Computed values

Formula, Symmetry, Theory, Average DOS within approximately ±0.2 eV of the Fermi level [states/eV per atom]
Pb₂NbSnO₆, #123, r2SCAN+rVV10, 0.377